{"formula": "a-InGaZnO4 (low density, 4.75 g/cc)", "case": "O atom (bonded to 2 In and 1 Ga; 3.57 Å from the defect) at an O vacancy holding two H (charge 0; as two H on metals; the missing O was bonded to 1 In, 1 Ga and 1 Zn; nearest metals Ga at 2.0 Å, Zn at 2.2 Å, In at 2.2 Å, Ga at 3.0 Å and Zn at 3.7 Å)", "xc": "HSE06 on r2SCAN geometries", "remark": "such values missed their lab check; a learned potential made the glass", "¹⁷O C_Q [MHz]": 5.84}